1. V_O + H near the interface of amorphous Al2O3 on beta-Ga2O3(-201), 3.3 Å from interface 1 on the β-Ga2O3 side: HSE06 hybrid DFT (remark: one site in one model; the passivant doesn't stay bonded at the defect; not checked against measurements) binding energy (positive if bound) relative to interstitial H 4.3 Å into the β-Ga2O3 (Fermi level at the VBM of β-Ga2O3) -0.62 eV, binding energy (positive if bound) relative to interstitial H 4.3 Å into the β-Ga2O3 (Fermi level at mid-gap of β-Ga2O3) -0.62 eV